DFT results

PBEsol run on LaScNi₂Sn₂ in C2/m, #12, neutral Ni vacancy (VNi), supercell of 24 atoms finished: density of states within about 0.4 eV of the Fermi level = 0.674 states/eV per atom
r²SCAN run on HfMnPd₆ in P4/mmm, #123, neutral antisite Pd on the Mn sublattice (PdMn), supercell of 32 atoms finished: density of states within about 0.4 eV of the Fermi level = 0.727 states/eV per atom, spin polarisation near the Fermi level = -2.48 %, net spin moment of the cell = 13.62 μB, largest spin moment on one atom = 4.354 μB
vdW-DF2 run on Nb₄AuSiC₂ in P6̄m2, #187, substitutional P on the C site (PC), 1 of 8 replaced finished: density of states within about 0.4 eV of the Fermi level = 0.537 states/eV per atom
r²SCAN run on Hf₂TiCN₂ in P3̄m1, #164, substitutional Sn on the Hf site (SnHf), 1 of 8 replaced finished: density of states within about 0.4 eV of the Fermi level = 0.329 states/eV per atom
r2SCAN+D3(BJ) run on TaMoS4 in R3m, neutral H interstitial, 24-atom cell finished: density of states within about 0.4 eV of the Fermi level = 0.234 states/eV per atom
r²SCAN run on Sr₂Ca₆Ir in Fm3̄m, #225, substitutional Pd on the Ir site (PdIr), 1 of 4 replaced finished: density of states within about 0.4 eV of the Fermi level = 0.878 states/eV per atom
SOGGA11 run on NiCu15 in P-6m2, neutral Cu vacancy (site 3 of 5), 48-atom cell finished: density of states within about 0.4 eV of the Fermi level = 0.389 states/eV per atom
HSE06 run on HfPd₃Te₇Se in P3m1, #156, substitutional Ni on the Pd site (NiPd) (site 3 of 3), 1 of 9 replaced finished: density of states within about 0.4 eV of the Fermi level = 0.344 states/eV per atom